Simulation summary

r2SCAN+rVV10 gives trigonal F6 Sn1 Tl2 [P-3m1] a dn_avg/dP of 16.37 10⁻³ per GPa, a maximum stress-optic constant C of 14.66 per TPa and a maximum acousto-optic figure of merit M2 for longitudinal waves of 15.22 10⁻¹⁵ s³/kg.